Compound & Space group & Case & Method & Remark & Result \\
\hline
hexagonal Hg3 Yb1 & P6$_3$/mmc & - & MACE-MPA-0 (machine-learned potential) & - & E$_{form}$ -0.5 eV per atom \\
rhombohedral Hf1 Mg1 O3 & R$\bar{3}$ & neutral Hf$_\text{i}$, 40-atom cell, from the pure elements & HSE06 hybrid DFT & doubtful: it includes the strain energy of another functional's geometry & defect formation energy 7.2 eV \\
rhombohedral C1 Cr2 Zn1 & R$\bar{3}$m & (11$\bar{2}$0) slab, 5.6 Å film & r2SCAN meta-GGA & - & net magnetic moment μ 1.2 μB/atom \\
rhombohedral Cr3 In1 Mg2 S8 & R$\bar{3}$m & Cl$_\text{S}$ (next to 3 Cr and 1 Mg), 1 in 16 & DFT (PBEsol) & not the ground state & substitution energy 0.2 eV \\
orthorhombic Ag3 As1 Se4 & Pmn2$_1$ & - & PET-MAD-S 1.6 (machine-learned potential) & - & atomic volume 25 Å³ per atom \\
rhombohedral Ca2 Cl2 S1 & R$\bar{3}$m & - & rev-vdW-DF2 & - & E$_{form}$ -2.5 eV per atom \\
tetragonal ordered Hf$_{1.5}$Ti$_{0.5}$Pd & P4mm & (110) slab, 4.6 Å film & r2SCAN meta-GGA & - & mean NN distance 2.661 Å; film thickness (nucleus to nucleus) 2.718 Å; closest atom–atom distance 2.621 Å \\
RuIrCo & I4mm & - & DFT (PBEsol) & - & DOS within ~0.4 eV of E$_F$ 1.222 states/eV per atom; spin polarization around the Fermi energy -4.02 %; maximum local spin moment 1.047 μ_B \\
orthorhombic ordered CrSeCl$_{0.5}$I$_{0.5}$ & Pmm2 & two-dimensional (2D) nanosheet, 2 layers & r2SCAN+rVV10 & doubtful & conduction band minimum below the vacuum level 6.4 eV \\
tetragonal Ba1 La3 & P4/mmm & (110) slab, 7.9 Å film & PET-OMAD-S (machine-learned potential) & - & surface energy γ 0.4 J/m^2 \\
trigonal Al2 C2 Ti3 W1 & P3m1 & Zr$_\text{Ti}$ (site 2 of 3), 1 in 12 & optB86b-vdW & doubtful: it includes the strain energy of another functional's geometry & substitution energy 0.4 eV \\
Ag2 Al1 Ba1 & - & (11$\bar{2}$0) slab, about 11 Å thick (on the ordered crystal's own axes), with Au for the outermost Ag & DFT (PBEsol) & - & DOS within ~0.2 eV of E$_F$ 0.738 states/eV per atom \\
triclinic F1 O4 Rb1 S1 & P$\bar{1}$ & Cl$_\text{O}$ (site 4 of 4), 1 in 16 & DFT (PBEsol) & - & substitution energy 0.4 eV \\
monoclinic ordered Mg$_{0.5}$Zn$_{0.25}$Hg$_{0.25}$Se & Cm & - & DFT (PBEsol) & - & atomic volume 26 Å³ per atom \\
Fe4Pt2Pd3 & C2/m & (100) surface, 8.0 Å film & r2SCAN meta-GGA & - & DOS within ~0.2 eV of E$_F$ 0.753 states/eV per atom; spin polarization around the Fermi energy -68.53 %; maximum local spin moment 3.407 μ_B \\
monoclinic Ni1 Pd2 Te4 & C2/m & - & PET-OMat-S (machine-learned potential) & - & polycrystalline shear modulus in the Voigt-Reuss-Hill approximation 26.56 GPa; VRH-averaged elastic modulus E 71.36 GPa; Poisson's ratio (Hill) 0.343; longitudinal sound velocity v$_l$ (polycrystalline) 3.677 km s⁻¹; aggregate shear-wave velocity V$_S$ 1.796 km s⁻¹; θ$_D$^el 212.7 K \\
tetragonal ordered Mg$_{0.5}$Cd$_{0.5}$S$_{0.5}$Se$_{0.5}$ & P4/mmm & Zn$_\text{Mg}$, 1 in 8 & r2SCAN meta-GGA & doubtful: it includes the strain energy of another functional's geometry & substitution energy 1.9 eV \\
monoclinic Al1 La2 O1 Sr1 & P2/m & B$_\text{O}$, 1 in 6 & HSE06 hybrid DFT & - & substitution energy 6.9 eV \\
Ni4Pd & Immm & - & HSE06 hybrid DFT & doubtful: the cell isn't fully relaxed & net magnetic moment μ 0.7 μB/atom \\
monoclinic Nb1 O8 Ti3 & Cm & N$_\text{O}$ (site 3 of 8), 1 in 24 & r2SCAN meta-GGA & - & DOS within ~0.4 eV of E$_F$ 0.382 states/eV per atom \\
tetragonal Mn1 Pd6 Ti1 Zn8 & I4/mmm & - & r2SCAN meta-GGA & doubtful & atomic volume 14 Å³ per atom \\
orthorhombic Ag2 Ge1 S1 Te2 & Cmc2$_1$ & (010) slab, 10.9 Å film & r2SCAN meta-GGA & - & VBM depth below vacuum 5.3 eV \\
monoclinic Al2 As3 In1 & Cc & - & HSE06 hybrid DFT & - & calculated lowest direct bandgap 1.960 eV \\
Tl4ZrS4 & C2/m & Zn substituting for Tl (4-fold site), 1 in 12 & r2SCAN meta-GGA & doubtful: the k-mesh, or the interpolation on it, may be too coarse & total spin moment per cell 0.332 μ_B; maximum local spin moment 0.014 μ_B \\